Computed values

We ran rVV10 on Ge6SSeTe4 (P3m1, #156) (remark: without LO-TO splitting) and found that its ω$_{max}$(Γ) is 215 cm-1. We ran SG4 on InGa$_{3}$As$_{4}$ (P-43m) and found that its softest optical mode frequency at q = 0 (negative if unstable) is 53.15 cm-1. We ran DFT (r2SCAN) on ZrRuNiZn (Pmmm) and found that its EPC constant λ is 0.119 and its mean free path l$_{e}$ of conduction electrons at 300 K is 22.20 nm. We ran DFT (LDA) on BaMgBiH (P3m1) and found that its reciprocal of the direction-averaged inverse hole effective mass is 0.337 m0. We ran hybrid DFT (HSE06) on BaSr2Ca2O5 (C2/m) and found that its calculated electronic band gap is 4.49 eV. We ran DFT (r2SCAN) on LiSn$_{2}$I$_{5}$ (C2) and found that its softest optical mode frequency at q = 0 (negative if unstable) is 28.18 cm-1, its orientationally averaged electronic relative permittivity ε$_{r}$,∞ is 6.841 and its static refractive index n(0) averaged over directions is 2.616. When NaLiSe (R-3m) is calculated with mTASK (remark: doubtful), the effective mass of electrons is 0.37 m0. We ran r2SCAN+rVV10 on NbRh$_{2}$Al$_{3}$ (P4/mmm) (biaxially strained by +2% in the (001) plane) and found that its mean atomic volume is 14.6 Å3/atom. When Cs$_{3}$Rb$_{2}$CuSb$_{2}$ (R-3m) is calculated with r2SCAN+D3(BJ)-ATM, the E$_{form}$ is -0.51 eV atom⁻¹. When YScInN$_{3}$ (P3m1) is calculated with DFT-PBEsol, the ε$_{s}$ is 45.9. When MgYAg$_{2}$ (Fm-3m) is calculated with DFT-PBEsol, the EPC constant λ is 0.569 and the mean free path l$_{e}$ of conduction electrons at 300 K is 4.658 nm. When Nb6Al2InC3 (Cm) is calculated with PET-MAD-S 1.6 (machine-learned potential), the mean atomic volume is 15.0 Å3/atom.